Calculated properties

phosphosilicate glass with one P to eight Si (modelled as Si32P4O74), reaction P-O + HF → P-F + H-O of one molecule with one P-O bond, at one 1.58 Å bond picked for a low transition state, with the attacked P bonded to 4 O, and the leaving O to 2 P at an angle of 132° to the bond
functional: r²SCAN on r²SCAN+rVV10 geometries
remark: barely checked against measurements; the glass is a bond-switching model; other bonds change too; probably about 0.2 eV too low, to judge by coupled cluster on molecules; the highest of 3 saddles; the H passes by way of another atom; a higher saddle may lie on the way
ΔE‡ (relative to the separated gas molecule and glass): 0.51 eV

amorphous HfO₂ surface with an OH density of 6.7 nm⁻², reaction O-H* + HfCp(NMe2)3 → O-Hf(C5H5)(NMe2)2* + HNMe2 (HfCp(NMe2)3 = (cyclopentadienyl)tris(dimethylamido)hafnium) at a full inhibitor layer of aniline (bound by aniline + OH* → C6H6N* + H2O; 4.2 per nm²), slab cell with a surface area of 1.19 nm²
functional: r²SCAN+rVV10
remark: not checked against measurements; a surface atom is drawn up, over an unknown barrier; an unconfirmed saddle; one patch of a glass that a learned potential made
saddle-point energy relative to the isolated reactants: 1.67 eV
barrier height measured from the adsorbed state: 2.40 eV
inhibitor-induced shift in transition-state energy (inhibited minus uninhibited surface, each at its best site): 3.40 eV

clean Cu(111), reaction [C6H5S]* + HfCp(NMe2)3 → NMe2* + [C6H5S]Hf(C5H5)(NMe2)2 (HfCp(NMe2)3 = (cyclopentadienyl)tris(dimethylamido)hafnium) at a full inhibitor layer of benzenethiol (bound by PhSH → C6H5S* + ½ H2; 5.4 per nm²), less one molecule per cell,, slab cell with a surface area of 1.48 nm²
functional: optB88-vdW//r²SCAN+rVV10
remark: not checked against measurements; a higher saddle may lie on the way; a surface atom is drawn up, over an unknown barrier; an inhibitor lifts off the surface, over an unknown barrier; from a constrained structure, not a true saddle
saddle-point energy relative to the isolated reactants: 0.93 eV
barrier height measured from the adsorbed state: 1.80 eV

Cu2O(100) with 5.6 bridging OH per nm² (a model of copper's native oxide), reaction [C2H5O]* + Ru(EtCp)2 → EtCp* + [C2H5O]Ru(EtCp) (Ru(EtCp)2 = bis(ethylcyclopentadienyl)ruthenium) at a full inhibitor layer of ethanol (bound by EtOH + OH* → C2H5O* + H2O; 5.6 per nm²), less one molecule per cell,, 1.43 nm² cell
functional: optB88-vdW//r²SCAN+rVV10
remark: not checked against measurements; from a constrained structure, not a true saddle
saddle-point energy relative to the isolated reactants: 3.90 eV
barrier height measured from the adsorbed state: 4.80 eV